Computed values

MgRh4Zn7 [P-1]
functional: DFT (r2SCAN)
Rh-4d N(EF) per eV per Rh atom: 0.47
Zn-3d N(EF) per eV per Zn atom: 0.009

Br1 Cu1 La1 Nb2 O7 [P4/mmm]
functional: r²SCAN+U
electric field gradient Vzz at Br: -29.2 ×10²¹ V/m²
Br quadrupolar asymmetry parameter ηQ: 0.04
magnitude of the Br quadrupole coupling constant: 218 MHz
highest zero-field quadrupole resonance frequency of the Br nuclei: 109 MHz

Bi4 La2 Sn1 [I4/mmm]
functional: r²SCAN+rVV10
heat of formation: -0.65 eV per atom

Ni3 Zn9 Zr1 [C2/m]
functional: DFT (r2SCAN)
shear elastic modulus: 64.6 GPa
E-modulus: 166 GPa
lateral contraction ratio ν: 0.29
crystal density: 8.06 g cm⁻³
bulk modulus −V(∂P/∂V): 129 GPa
universal anisotropy: 0.50

Sb1 Ti3 [Pmmn]
functional: DFT (r2SCAN)
Fermi-level density of states g(EF) in the presence of SOC: 0.77 per eV per atom

Au4 Ga3 Sc1 Sr2 [P-4m2]
functional: DFT (r2SCAN)
position of the reflectivity dip: 550 nm
reflectance R(λ_dip): 58 %

Na2NiZr(P2O7)2 [P1]
functional: hybrid DFT (HSE06)
largest absolute integrated magnetization in any Ni atomic sphere: 1.75 Bohr magnetons

Ga2 La1 Zn4 [Cmmm]
functional: DFT (r2SCAN)
dNN(Ga–Ga): 2.52 Å
distance between the nearest zinc and gallium atoms: 2.53 Å
distance between the nearest lanthanum and gallium atoms: 3.25 Å